DFT results

* α-cristobalite SiO2(101) surface with 4.9 single silanol groups per nm², band of the bend of CH bonded to two C and O (mixed with the umbrella of CH3 bonded to C; 3 modes per cell) at the reacting site after the step O-SiMe3* + [AlMe2(OiPr)]2 → O-Al2Me3(OiPr)2* + SiMe4 (earlier: SiMe3(NMe2) binds at O-H and loses NMe2 as HNMe2), 1.6 nm² supercell: rev-vdW-DF2 (remark: such values missed their lab check in r2SCAN+rVV10; the product may have lower forms) intensity-weighted mean harmonic frequency 1327 cm⁻¹